Ge(001) with an overlayer of Al2O3, Ge atom (bonded to 1 N at 1.92 Å and 3 Ge at 2.46 to 2.60 Å; bonded to the added N; 1.9 Å into the Ge from the interface) at a Ge dangling bond (backed by three Ge) with N in place of the Ge (charge 0; 1.2 Å into the Ge from the interface) in a stack
functional: r²SCAN ΔSCF on HSE06 geometries
remark: atoms' shifts narrowly missed their lab check; one small model of the interface
Ge 2p binding energy shift with respect to the same atom without the defect: 0.44 eV

GeO2 on Ge(001), Ge atom (bonded to 4 Ge at 2.45 to 2.78 Å; 4.4 Å from the defect's centre; 5.2 Å into the Ge from the interface) at interstitial H (charge -1; 7.8 Å into the Ge from the interface) in a stack
functional: r²SCAN ΔSCF on HSE06 geometries
remark: atoms' shifts narrowly missed their lab check; one small model of the interface
Ge 2p binding energy shift with respect to the average in the interior of defect-free germanium: -0.77 eV